Simulation summary

HfO2 [No. 29], magnesium at the hafnium position (Mg_Hf); HSE06; net spin moment at charge -2 0 μ_B